Simulation summary

r²SCAN molecular dynamics predicts that the recoil ejection of MoCl5 from the surface of Cl-dosed single-layer MoS2, 8.6 Cl per nm² (kick along the outward normal to the group MoCl5 as a whole, which has 1 Mo-S bond to the surface and whose Mo lies 1.66 Å below the highest atom, 1.40 nm² cell at 0 K, one trajectory after a recoil of 1.24 eV) has a max. MoCl5 restoring force of 1.10 eV/Å, an upward displacement of the MoCl5 at maximum restoring force of 0.470 angstrom, an ejection angle from the surface normal as the MoCl5 clears the surface of 8 °, an E_trans,∥(MoCl5) on clearing the surface of 0.00 eV, a ro-vibrational KE of MoCl5 upon detachment from the surface of 0.10 eV and a kinetic energy in the slab upon escape of the MoCl5 species of 0.13 eV.